Q: What does r2SCAN+U give for KCr2F6 in P212121, No. 19?
A: The E_f is -2.92 eV atom⁻¹.

Task: estimate the r2SCAN result for La2Mn2SiO7 in P-421m, No. 113.
Answer: E_f -2.99 eV atom⁻¹